First-principles data

| Compound | Symmetry | Theory | Remark | Result |
|---|---|---|---|---|
| Al12W | Im-3, No. 204 | RPBE//rev-vdW-DF2 | not checked against measurements | Gibbs energy of formation, harmonic approximation, 200 °C -0.062 eV per atom; Gibbs energy of formation, harmonic approximation, 300 °C -0.060 eV per atom; Gibbs energy of formation, harmonic approximation, 400 °C -0.058 eV per atom |
| MoBr2 | Cmce, No. 64 | rev-vdW-DF2 | not checked against measurements | Gf at 200 °C vs. solid Mo and Br2 gas at 1 bar (harmonic) -0.586 eV per atom; Gf at 300 °C vs. solid Mo and Br2 gas at 1 bar (harmonic) -0.531 eV per atom; Gf at 400 °C vs. solid Mo and Br2 gas at 1 bar (harmonic) -0.477 eV per atom |
| Zn7Nb6 | R-3m, No. 166 | optB88-vdW//rev-vdW-DF2 | not checked against measurements | Gibbs energy of formation, harmonic approximation, 200 °C -0.089 eV per atom; Gibbs energy of formation, harmonic approximation, 300 °C -0.081 eV per atom; Gibbs energy of formation, harmonic approximation, 400 °C -0.074 eV per atom |
| Mo8P5 | Pm, No. 6 | r2SCAN+rVV10//rev-vdW-DF2 | not checked against measurements | harmonic Gibbs free energy of formation at 200 °C from solid Mo and black phosphorus -0.522 eV per atom; harmonic Gibbs free energy of formation at 300 °C from solid Mo and black phosphorus -0.520 eV per atom; harmonic Gibbs free energy of formation at 400 °C from solid Mo and black phosphorus -0.518 eV per atom |
| Magnéli phase V4O7 | - | r2SCAN+rVV10//rev-vdW-DF2 | not checked against measurements; open d shells are described poorly without a U | Gf at 200 °C vs. solid V and O2 gas at 1 bar (harmonic) -2.433 eV per atom; Gf at 300 °C vs. solid V and O2 gas at 1 bar (harmonic) -2.373 eV per atom; Gf at 400 °C vs. solid V and O2 gas at 1 bar (harmonic) -2.313 eV per atom |
| zincblende CoN | - | RPBE//rev-vdW-DF2 | not checked against measurements; has imaginary modes | Gf at 200 °C vs. solid Co and N2 gas at 1 bar (harmonic) 0.467 eV per atom; Gf at 300 °C vs. solid Co and N2 gas at 1 bar (harmonic) 0.508 eV per atom; Gf at 400 °C vs. solid Co and N2 gas at 1 bar (harmonic) 0.547 eV per atom |
| Pt6Si5 | P21/m | rev-vdW-DF2 | not checked against measurements | Gibbs energy of formation, harmonic approximation, 200 °C -0.652 eV per atom; Gibbs energy of formation, harmonic approximation, 300 °C -0.653 eV per atom; Gibbs energy of formation, harmonic approximation, 400 °C -0.655 eV per atom |
| Ta2Si | I4/mcm, No. 140 | rev-vdW-DF2 | not checked against measurements | Gibbs energy of formation, harmonic approximation, 200 °C -0.498 eV per atom; Gibbs energy of formation, harmonic approximation, 300 °C -0.494 eV per atom; Gibbs energy of formation, harmonic approximation, 400 °C -0.489 eV per atom |
| hexagonal Pd2Si | - | r2SCAN+rVV10//rev-vdW-DF2 | not checked against measurements; counts from a falsely ferromagnetic state of an element | Gibbs energy of formation, harmonic approximation, 200 °C -0.709 eV per atom; Gibbs energy of formation, harmonic approximation, 300 °C -0.713 eV per atom; Gibbs energy of formation, harmonic approximation, 400 °C -0.716 eV per atom |
| B13N2 | R-3m | r2SCAN+rVV10//rev-vdW-DF2 | not checked against measurements; has imaginary modes; its phonons are doubtful | harmonic Gibbs free energy of formation at 200 °C from α-boron and N2 gas at 1 bar -0.187 eV per atom; harmonic Gibbs free energy of formation at 300 °C from α-boron and N2 gas at 1 bar -0.177 eV per atom; harmonic Gibbs free energy of formation at 400 °C from α-boron and N2 gas at 1 bar -0.167 eV per atom |
| Zn3V | Pm-3m, No. 221 | r2SCAN+rVV10//rev-vdW-DF2 | not checked against measurements | Gibbs energy of formation, harmonic approximation, 200 °C -0.054 eV per atom; Gibbs energy of formation, harmonic approximation, 300 °C -0.045 eV per atom; Gibbs energy of formation, harmonic approximation, 400 °C -0.036 eV per atom |
| V8C7 | P4_332, No. 212 | optB88-vdW//rev-vdW-DF2 | not checked against measurements | Gibbs energy of formation, harmonic approximation, 200 °C -0.588 eV per atom; Gibbs energy of formation, harmonic approximation, 300 °C -0.582 eV per atom; Gibbs energy of formation, harmonic approximation, 400 °C -0.577 eV per atom |
| V6O13 | C2/m, No. 12 | rev-vdW-DF2 | not checked against measurements; its phonons are doubtful; open d shells are described poorly without a U | Gf at 200 °C vs. solid V and O2 gas at 1 bar (harmonic) -2.172 eV per atom; Gf at 300 °C vs. solid V and O2 gas at 1 bar (harmonic) -2.109 eV per atom; Gf at 400 °C vs. solid V and O2 gas at 1 bar (harmonic) -2.047 eV per atom |
| L12 Pt3Zn | Pm-3m | rev-vdW-DF2 | not checked against measurements | Gibbs energy of formation, harmonic approximation, 200 °C -0.311 eV per atom; Gibbs energy of formation, harmonic approximation, 300 °C -0.310 eV per atom; Gibbs energy of formation, harmonic approximation, 400 °C -0.309 eV per atom |
| Nb12O29 | C2/m, No. 12 | r2SCAN+rVV10//rev-vdW-DF2 | not checked against measurements; has imaginary modes; open d shells are described poorly without a U | Gf at 200 °C vs. solid Nb and O2 gas at 1 bar (harmonic) -2.583 eV per atom; Gf at 300 °C vs. solid Nb and O2 gas at 1 bar (harmonic) -2.519 eV per atom; Gf at 400 °C vs. solid Nb and O2 gas at 1 bar (harmonic) -2.455 eV per atom |
| Zn3N2 | Ia-3 | rev-vdW-DF2 | not checked against measurements | Gf at 200 °C vs. solid Zn and N2 gas at 1 bar (harmonic) 0.212 eV per atom; Gf at 300 °C vs. solid Zn and N2 gas at 1 bar (harmonic) 0.250 eV per atom; Gf at 400 °C vs. solid Zn and N2 gas at 1 bar (harmonic) 0.286 eV per atom |
| NiB | Cmcm, No. 63 | r2SCAN+rVV10//rev-vdW-DF2 | not checked against measurements | Gibbs energy of formation, harmonic approximation, 200 °C -0.272 eV per atom; Gibbs energy of formation, harmonic approximation, 300 °C -0.275 eV per atom; Gibbs energy of formation, harmonic approximation, 400 °C -0.277 eV per atom |
| RhSi | Pnma, No. 62 | RPBE//rev-vdW-DF2 | not checked against measurements | Gibbs energy of formation, harmonic approximation, 200 °C -0.793 eV per atom; Gibbs energy of formation, harmonic approximation, 300 °C -0.793 eV per atom; Gibbs energy of formation, harmonic approximation, 400 °C -0.793 eV per atom |
| TaCl4 | C2/m, No. 12 | optB88-vdW//rev-vdW-DF2 | not checked against measurements | Gf at 200 °C vs. solid Ta and Cl2 gas at 1 bar (harmonic) -1.237 eV per atom; Gf at 300 °C vs. solid Ta and Cl2 gas at 1 bar (harmonic) -1.173 eV per atom; Gf at 400 °C vs. solid Ta and Cl2 gas at 1 bar (harmonic) -1.110 eV per atom |
| α-Al2O3 | R-3c, No. 167 | RPBE//rev-vdW-DF2 | not checked against measurements | Gf at 200 °C vs. solid Al and O2 gas at 1 bar (harmonic) -2.439 eV per atom; Gf at 300 °C vs. solid Al and O2 gas at 1 bar (harmonic) -2.375 eV per atom; Gf at 400 °C vs. solid Al and O2 gas at 1 bar (harmonic) -2.311 eV per atom |
| skutterudite RhP3 | - | RPBE//rev-vdW-DF2 | not checked against measurements | harmonic Gibbs free energy of formation at 200 °C from solid Rh and black phosphorus -0.570 eV per atom; harmonic Gibbs free energy of formation at 300 °C from solid Rh and black phosphorus -0.564 eV per atom; harmonic Gibbs free energy of formation at 400 °C from solid Rh and black phosphorus -0.557 eV per atom |
| B2 ZnSc | - | r2SCAN+rVV10//rev-vdW-DF2 | not checked against measurements; counts from a magnetic state of an element, which rev-vdW-DF2 finds nonmagnetic | Gibbs energy of formation, harmonic approximation, 200 °C -0.407 eV per atom; Gibbs energy of formation, harmonic approximation, 300 °C -0.404 eV per atom; Gibbs energy of formation, harmonic approximation, 400 °C -0.401 eV per atom |
| Nb4O5 | P42/nmc | rev-vdW-DF2 | not checked against measurements; open d shells are described poorly without a U | Gf at 200 °C vs. solid Nb and O2 gas at 1 bar (harmonic) -2.046 eV per atom; Gf at 300 °C vs. solid Nb and O2 gas at 1 bar (harmonic) -1.991 eV per atom; Gf at 400 °C vs. solid Nb and O2 gas at 1 bar (harmonic) -1.935 eV per atom |
| α-quartz SiO2 | P3_221, No. 154 | rev-vdW-DF2 | not checked against measurements | Gf at 200 °C vs. solid Si and O2 gas at 1 bar (harmonic) -2.559 eV per atom; Gf at 300 °C vs. solid Si and O2 gas at 1 bar (harmonic) -2.496 eV per atom; Gf at 400 °C vs. solid Si and O2 gas at 1 bar (harmonic) -2.434 eV per atom |